{"formula": "Ag1 Al4 Ga2 La1", "sg": "P4/mmm, no. 123", "xc": "r2SCAN meta-GGA", "average QTAIM atomic volume of La [Å³]": 23.3, "average QTAIM atomic volume of Ag [Å³]": 31.1, "average QTAIM atomic volume of Ga [Å³]": 26.9, "average QTAIM atomic volume of Al [Å³]": 12.2}
{"formula": "C6H10N8O8Zn3", "sg": "P21/c, no. 14", "xc": "r²SCAN+rVV10", "average QTAIM atomic volume of Zn [Å³]": 10.2, "average QTAIM atomic volume of C [Å³]": 6.8, "average QTAIM atomic volume of O [Å³]": 16.9, "average QTAIM atomic volume of N [Å³]": 12.4, "average QTAIM atomic volume of H [Å³]": 3.6}
{"formula": "Ba3 Ge1 Te4", "sg": "Pmn21, no. 31", "xc": "r²SCAN+rVV10", "average QTAIM atomic volume of Ba [Å³]": 29.7, "average QTAIM atomic volume of Ge [Å³]": 27.6, "average QTAIM atomic volume of Te [Å³]": 52.7}
{"formula": "AuCu3-type UGe3", "xc": "r2SCAN meta-GGA", "average QTAIM atomic volume of U [Å³]": 19.6, "average QTAIM atomic volume of Ge [Å³]": 18.8}
{"formula": "Au4 Ti1 Zr3", "sg": "P4mm, no. 99", "xc": "r2SCAN meta-GGA", "average QTAIM atomic volume of Zr [Å³]": 16.8, "average QTAIM atomic volume of Ti [Å³]": 13.4, "average QTAIM atomic volume of Au [Å³]": 22.4}
{"formula": "Al2 Pd1 V1", "sg": "P4/mmm, no. 123", "xc": "r2SCAN meta-GGA", "average QTAIM atomic volume of V [Å³]": 14.2, "average QTAIM atomic volume of Pd [Å³]": 21.0, "average QTAIM atomic volume of Al [Å³]": 11.4}
{"formula": "Au1 La1 S1", "sg": "R-3m, no. 166", "xc": "r²SCAN+rVV10", "average QTAIM atomic volume of La [Å³]": 21.6, "average QTAIM atomic volume of Au [Å³]": 26.0, "average QTAIM atomic volume of S [Å³]": 29.0}
{"formula": "Mg1 Pt5 Sb1", "sg": "P4/mmm, no. 123", "xc": "r2SCAN meta-GGA", "average QTAIM atomic volume of Mg [Å³]": 5.0, "average QTAIM atomic volume of Pt [Å³]": 19.4, "average QTAIM atomic volume of Sb [Å³]": 16.7}
{"formula": "Cr3SeI4Cl3", "sg": "P3m1", "xc": "r²SCAN+U+rVV10", "average QTAIM atomic volume of Cr [Å³]": 10.7, "average QTAIM atomic volume of Se [Å³]": 31.5, "average QTAIM atomic volume of I [Å³]": 39.5, "average QTAIM atomic volume of Cl [Å³]": 30.0}
{"formula": "WMo2Cr", "sg": "F-43m", "xc": "r2SCAN meta-GGA", "average QTAIM atomic volume of W [Å³]": 17.2, "average QTAIM atomic volume of Mo [Å³]": 15.2, "average QTAIM atomic volume of Cr [Å³]": 11.3}
{"formula": "Al1 Ga5", "sg": "P21/m, no. 11", "xc": "r2SCAN meta-GGA", "average QTAIM atomic volume of Ga [Å³]": 18.8, "average QTAIM atomic volume of Al [Å³]": 13.6}
{"formula": "Ca1 Mo2 O4", "sg": "Pnma, no. 62", "xc": "r²SCAN+U", "average QTAIM atomic volume of Ca [Å³]": 11.1, "average QTAIM atomic volume of Mo [Å³]": 12.3, "average QTAIM atomic volume of O [Å³]": 11.9}
{"formula": "Ir6 Ta1 W1", "sg": "P4/mmm, no. 123", "xc": "r2SCAN meta-GGA", "average QTAIM atomic volume of Ta [Å³]": 11.2, "average QTAIM atomic volume of W [Å³]": 12.0, "average QTAIM atomic volume of Ir [Å³]": 15.7}
{"formula": "Fe8 Sc3 V1", "sg": "R3m, no. 160", "xc": "r2SCAN meta-GGA", "average QTAIM atomic volume of Sc [Å³]": 10.9, "average QTAIM atomic volume of V [Å³]": 13.6, "average QTAIM atomic volume of Fe [Å³]": 15.5}
{"formula": "Mg1 Pd1 Sc1", "sg": "I4mm, no. 107", "xc": "r2SCAN meta-GGA", "average QTAIM atomic volume of Sc [Å³]": 12.9, "average QTAIM atomic volume of Mg [Å³]": 8.5, "average QTAIM atomic volume of Pd [Å³]": 35.5}
{"formula": "O14 P5 Pr1", "sg": "P21/c, no. 14", "xc": "r2SCAN meta-GGA", "average QTAIM atomic volume of Pr [Å³]": 16.8, "average QTAIM atomic volume of P [Å³]": 2.9, "average QTAIM atomic volume of O [Å³]": 16.2}
{"formula": "F9 Mg1 Mn2 Rb3", "sg": "P-3m1, no. 164", "xc": "r²SCAN+U", "average QTAIM atomic volume of Rb [Å³]": 22.3, "average QTAIM atomic volume of Mg [Å³]": 4.5, "average QTAIM atomic volume of Mn [Å³]": 9.8, "average QTAIM atomic volume of F [Å³]": 14.2}
{"formula": "Sr3Co3N5", "sg": "P-1", "xc": "r2SCAN meta-GGA", "average QTAIM atomic volume of Sr [Å³]": 17.2, "average QTAIM atomic volume of Co [Å³]": 10.2, "average QTAIM atomic volume of N [Å³]": 15.1}
{"formula": "Ni9 Sb1 Zn2", "sg": "P4/mmm, no. 123", "xc": "r2SCAN meta-GGA", "average QTAIM atomic volume of Ni [Å³]": 11.3, "average QTAIM atomic volume of Zn [Å³]": 10.6, "average QTAIM atomic volume of Sb [Å³]": 15.7}
{"formula": "Y2CuAu", "sg": "Amm2", "xc": "r2SCAN meta-GGA", "average QTAIM atomic volume of Y [Å³]": 17.0, "average QTAIM atomic volume of Cu [Å³]": 25.4, "average QTAIM atomic volume of Au [Å³]": 31.8}
{"formula": "Ag1 F13 O8 Re4", "sg": "C2, no. 5", "xc": "r²SCAN+rVV10", "average QTAIM atomic volume of Ag [Å³]": 18.8, "average QTAIM atomic volume of Re [Å³]": 9.0, "average QTAIM atomic volume of O [Å³]": 14.8, "average QTAIM atomic volume of F [Å³]": 12.9}
{"formula": "Ca6 Ge2 Sn1", "sg": "Immm, no. 71", "xc": "r2SCAN meta-GGA", "average QTAIM atomic volume of Ca [Å³]": 17.8, "average QTAIM atomic volume of Sn [Å³]": 61.9, "average QTAIM atomic volume of Ge [Å³]": 42.3}
{"formula": "Ba1 Cl1 Mn1 O2", "sg": "Cmcm, no. 63", "xc": "r²SCAN+U", "average QTAIM atomic volume of Ba [Å³]": 25.8, "average QTAIM atomic volume of Mn [Å³]": 11.5, "average QTAIM atomic volume of O [Å³]": 15.8, "average QTAIM atomic volume of Cl [Å³]": 34.6}
{"formula": "Co2 Pd1 Se6", "sg": "C2/m, no. 12", "xc": "r²SCAN+rVV10", "average QTAIM atomic volume of Co [Å³]": 10.4, "average QTAIM atomic volume of Pd [Å³]": 15.6, "average QTAIM atomic volume of Se [Å³]": 23.5}
{"formula": "LaCuGa2Al4", "sg": "P4/mmm", "xc": "r2SCAN meta-GGA", "average QTAIM atomic volume of La [Å³]": 22.7, "average QTAIM atomic volume of Cu [Å³]": 25.7, "average QTAIM atomic volume of Ga [Å³]": 26.7, "average QTAIM atomic volume of Al [Å³]": 11.6}
{"formula": "S1 Sb2", "sg": "P-3m1, no. 164", "xc": "r²SCAN+rVV10", "average QTAIM atomic volume of Sb [Å³]": 27.9, "average QTAIM atomic volume of S [Å³]": 26.4}
{"formula": "Au3 Ga4 Pd1 Y2", "sg": "P-4m2, no. 115", "xc": "r2SCAN meta-GGA", "average QTAIM atomic volume of Y [Å³]": 16.5, "average QTAIM atomic volume of Pd [Å³]": 20.5, "average QTAIM atomic volume of Au [Å³]": 25.6, "average QTAIM atomic volume of Ga [Å³]": 15.5}
{"formula": "Cu3 Ir2", "sg": "R-3m, no. 166", "xc": "r2SCAN meta-GGA", "average QTAIM atomic volume of Ir [Å³]": 15.7, "average QTAIM atomic volume of Cu [Å³]": 11.0}
{"formula": "As4 I1 O6 Rb1", "sg": "P6/mmm, no. 191", "xc": "r²SCAN+rVV10", "average QTAIM atomic volume of Rb [Å³]": 25.7, "average QTAIM atomic volume of As [Å³]": 15.6, "average QTAIM atomic volume of O [Å³]": 15.3, "average QTAIM atomic volume of I [Å³]": 42.5}
{"formula": "C1 Sb6 Ti10", "sg": "P-31m, no. 162", "xc": "r2SCAN meta-GGA", "average QTAIM atomic volume of Ti [Å³]": 11.9, "average QTAIM atomic volume of C [Å³]": 14.0, "average QTAIM atomic volume of Sb [Å³]": 27.8}
{"formula": "La3 N1 Se3", "sg": "C2/m, no. 12", "xc": "r²SCAN+rVV10", "average QTAIM atomic volume of La [Å³]": 22.3, "average QTAIM atomic volume of N [Å³]": 16.2, "average QTAIM atomic volume of Se [Å³]": 35.8}
{"formula": "Ni1 O8 S2 Sn1", "sg": "C2/m, no. 12", "xc": "r²SCAN+U", "average QTAIM atomic volume of Ni [Å³]": 8.7, "average QTAIM atomic volume of Sn [Å³]": 20.1, "average QTAIM atomic volume of S [Å³]": 3.5, "average QTAIM atomic volume of O [Å³]": 14.5}